Simulation summary

With DFT-r2SCAN, we obtain for the (10-10) surface of Ti2GeN in P63/mmc (ending in Ge (out of Ti2Ge) over 2 Ti (out of Ti2Ge) and 2 N) a vacuum work function of 3.57 eV.